Calculated properties

r2SCAN + SOC + Boltzmann transport with a constant relaxation time predicts that Pt2Ga3 (space group P-3m1) (relaxed using the r2SCAN functional) (remark: the same calculation in r2SCAN missed its lab check on Hall coefficients for a constant mean free path) has an ordinary Hall coefficient R0 at 295 K in a weak field parallel to a (negative for electron-like carriers) of 4.68 ×10⁻¹⁰ m³/C, an ordinary weak-field Hall coefficient at 295 K with the field along the c axis (negative for electron-like carriers) of 4.34 ×10⁻¹⁰ m³/C and an orientation-averaged normal Hall coefficient at 295 K (low field, negative for n-type conduction) of 4.57 ×10⁻¹⁰ m³/C. LAK + Boltzmann transport with a constant mean free path gives fluorite-type PtSn2 (space group Fm-3m) (r2SCAN structure) (remark: the same calculation in r2SCAN missed its lab check; the mean Hall coefficient's sign depends on the scattering that is assumed) a low-field ordinary Hall constant at 295 K (positive if hole-like) of -1.33 ×10⁻¹⁰ m³/C. PBEsol + Boltzmann transport with a constant relaxation time gives LaAg2Si2 (space group I4/mmm) (relaxed using the r2SCAN functional) (remark: the same calculation in r2SCAN missed its lab check on Hall coefficients for a constant mean free path) an ordinary Hall coefficient R0 at 295 K in a weak field parallel to a (negative for electron-like carriers) of 2.28 ×10⁻¹⁰ m³/C, an ordinary weak-field Hall coefficient at 295 K with the field along the c axis (negative for electron-like carriers) of 0.406 ×10⁻¹⁰ m³/C and an orientation-averaged normal Hall coefficient at 295 K (low field, negative for n-type conduction) of 1.66 ×10⁻¹⁰ m³/C. HSE06 + Boltzmann transport with a constant relaxation time gives K4Au7Ge2 (space group R-3m) (relaxed using the r2SCAN functional) (remark: the same calculation in r2SCAN missed its lab check on Hall coefficients for a constant mean free path) an ordinary Hall coefficient R0 at 295 K in a weak field parallel to a (negative for electron-like carriers) of -2.39 ×10⁻¹⁰ m³/C, an ordinary weak-field Hall coefficient at 295 K with the field along the c axis (negative for electron-like carriers) of -23.7 ×10⁻¹⁰ m³/C and an orientation-averaged normal Hall coefficient at 295 K (low field, negative for n-type conduction) of -9.49 ×10⁻¹⁰ m³/C. PBEsol + Boltzmann transport with a constant mean free path gives ScCd7 (space group Cmcm) (r2SCAN-relaxed structure, a < c < b) (remark: the same calculation in r2SCAN missed its lab check; the mean Hall coefficient's sign depends on the scattering that is assumed) an ordinary Hall coefficient R0 at 295 K in a weak field parallel to a (negative for electron-like carriers) of 0.945 ×10⁻¹⁰ m³/C, a weak-field ordinary Hall coefficient at 295 K with the magnetic field along the b axis of -0.899 ×10⁻¹⁰ m³/C, an ordinary weak-field Hall coefficient at 295 K with the field along the c axis (negative for electron-like carriers) of 1.26 ×10⁻¹⁰ m³/C and an orientation-averaged normal Hall coefficient at 295 K (low field, negative for n-type conduction) of 0.436 ×10⁻¹⁰ m³/C. HSE06 + Boltzmann transport with a constant mean free path predicts that CaAu (space group Cmcm) (r2SCAN-relaxed structure, a < c < b) (remark: the same calculation in r2SCAN missed its lab check; a component's sign depends on the scattering that is assumed) has an ordinary Hall coefficient R0 at 295 K in a weak field parallel to a (negative for electron-like carriers) of 0.932 ×10⁻¹⁰ m³/C, a weak-field ordinary Hall coefficient at 295 K with the magnetic field along the b axis of -0.258 ×10⁻¹⁰ m³/C, an ordinary weak-field Hall coefficient at 295 K with the field along the c axis (negative for electron-like carriers) of -1.63 ×10⁻¹⁰ m³/C and an orientation-averaged normal Hall coefficient at 295 K (low field, negative for n-type conduction) of -0.319 ×10⁻¹⁰ m³/C. r2SCAN + Boltzmann transport with a constant mean free path predicts that BaOs4Sb12 skutterudite (relaxed using the r2SCAN functional) (remark: this method missed its lab check; the bands' parts of the mean Hall coefficient nearly cancel, so unequal scattering could change even its sign) has a low-field ordinary Hall constant at 295 K (positive if hole-like) of 5.98 ×10⁻¹⁰ m³/C. r2SCAN + Boltzmann transport with a constant mean free path gives Ti4P3 (space group I-43d) (relaxed using the r2SCAN functional) (remark: this method missed its lab check) a low-field ordinary Hall constant at 295 K (positive if hole-like) of -3.48 ×10⁻¹⁰ m³/C. r2SCAN + SOC + Boltzmann transport with a constant mean free path predicts that SrCu2Ga (space group R-3m) (relaxed using the r2SCAN functional) (remark: the same calculation in r2SCAN missed its lab check; the mean Hall coefficient's sign depends on the scattering that is assumed; so anisotropic that a polycrystal's value can lie far from the mean) has an ordinary Hall coefficient R0 at 295 K in a weak field parallel to a (negative for electron-like carriers) of 0.621 ×10⁻¹⁰ m³/C, an ordinary weak-field Hall coefficient at 295 K with the field along the c axis (negative for electron-like carriers) of 2.17 ×10⁻¹⁰ m³/C and an orientation-averaged normal Hall coefficient at 295 K (low field, negative for n-type conduction) of 1.14 ×10⁻¹⁰ m³/C. HSE06 + Boltzmann transport with a constant mean free path predicts that ZrRhSn (space group P-62c) (relaxed using the r2SCAN functional) (remark: the same calculation in r2SCAN missed its lab check; so anisotropic that a polycrystal's value can lie far from the mean) has an ordinary Hall coefficient R0 at 295 K in a weak field parallel to a (negative for electron-like carriers) of -9.18 ×10⁻¹⁰ m³/C, an ordinary weak-field Hall coefficient at 295 K with the field along the c axis (negative for electron-like carriers) of -24.2 ×10⁻¹⁰ m³/C and an orientation-averaged normal Hall coefficient at 295 K (low field, negative for n-type conduction) of -14.2 ×10⁻¹⁰ m³/C. LAK + Boltzmann transport with a constant relaxation time predicts that LiIr3 (space group Imm2) (r2SCAN-relaxed structure, a < c < b) (remark: the same calculation in r2SCAN missed its lab check on Hall coefficients for a constant mean free path) has an ordinary Hall coefficient R0 at 295 K in a weak field parallel to a (negative for electron-like carriers) of 2.00 ×10⁻¹⁰ m³/C, a weak-field ordinary Hall coefficient at 295 K with the magnetic field along the b axis of 0.479 ×10⁻¹⁰ m³/C, an ordinary weak-field Hall coefficient at 295 K with the field along the c axis (negative for electron-like carriers) of 2.14 ×10⁻¹⁰ m³/C and an orientation-averaged normal Hall coefficient at 295 K (low field, negative for n-type conduction) of 1.54 ×10⁻¹⁰ m³/C. HSE06 + Boltzmann transport with a constant relaxation time predicts that B1 lanthanum monosulfide (relaxed using the r2SCAN functional) (remark: the same calculation in r2SCAN missed its lab check on Hall coefficients for a constant mean free path; without dispersion, so weakly bound layers or chains may lie too far apart) has a low-field ordinary Hall constant at 295 K (positive if hole-like) of -2.82 ×10⁻¹⁰ m³/C. PBEsol + Boltzmann transport with a constant mean free path predicts that Pt7Cu (space group Fm-3m) (relaxed using the r2SCAN functional) (remark: the same calculation in r2SCAN missed its lab check; the mean Hall coefficient's sign depends on the scattering that is assumed) has a low-field ordinary Hall constant at 295 K (positive if hole-like) of 0.165 ×10⁻¹⁰ m³/C. LAK + Boltzmann transport with a constant mean free path predicts that ReAl12 (space group Im-3) (relaxed using the r2SCAN functional) (remark: the same calculation in r2SCAN missed its lab check) has a low-field ordinary Hall constant at 295 K (positive if hole-like) of 9.36 ×10⁻¹⁰ m³/C. RPBE + Boltzmann transport with electron-phonon scattering gives strontium digallide (space group P6/mmm) (remark: the same calculation in r2SCAN missed its lab check on Hall coefficients for a constant mean free path; so anisotropic that a polycrystal's value can lie far from the mean) an ordinary Hall coefficient R0 at 295 K in a weak field parallel to a (negative for electron-like carriers) of -7.10 ×10⁻¹⁰ m³/C, an ordinary weak-field Hall coefficient at 295 K with the field along the c axis (negative for electron-like carriers) of 11.6 ×10⁻¹⁰ m³/C and an orientation-averaged normal Hall coefficient at 295 K (low field, negative for n-type conduction) of -0.869 ×10⁻¹⁰ m³/C. LAK + Boltzmann transport with a constant mean free path predicts that silver orthoborate (space group R32) (relaxed using the r2SCAN functional) (remark: the same calculation in r2SCAN missed its lab check; its Fermi surface is small, so slight doping could change this greatly; the lattice has imaginary phonons at 295 K in one or more functionals; a component's sign depends on the scattering that is assumed) has an ordinary Hall coefficient R0 at 295 K in a weak field parallel to a (negative for electron-like carriers) of 11.0 ×10⁻¹⁰ m³/C, an ordinary weak-field Hall coefficient at 295 K with the field along the c axis (negative for electron-like carriers) of -115 ×10⁻¹⁰ m³/C and an orientation-averaged normal Hall coefficient at 295 K (low field, negative for n-type conduction) of -31.0 ×10⁻¹⁰ m³/C.